| Formula | Space group | Method | Reflectance (450 nm) [%] | Reflectance (550 nm) [%] | Reflectance (633 nm) [%] | Reflectance (650 nm) [%] |
|---|---|---|---|---|---|---|
| BaAlSn | Pnma | DFT-r2SCAN | 47 | 45 | 43 | 43 |
| ScGeTe3 | P21/m | r²SCAN+rVV10 | 46 | 45 | 43 | 43 |
| MgAg9Zn2 | P4/mmm | DFT-r2SCAN | 69 | 82 | 92 | 93 |
| Y2Pd6Si | R-3m | DFT-r2SCAN | 52 | 57 | 54 | 53 |